{"compound": "fully CH₃-terminated Si(111) surface", "system": "one impact of a neutral 25 eV Ar atom, incident along the normal, on a line that passes 1.03 Å from H 2.3 Å above the top and 1.30 Å from H 2.3 Å above the top, slab at 0 K", "method": "r2SCAN", "remark": "not checked against measurements; a longer run might end differently; one trajectory, not a mean", "ΔE_final of the relaxed Ar-holding slab and everything that left it, at rest, relative to the untouched slab plus free Ar [eV]": 6.79}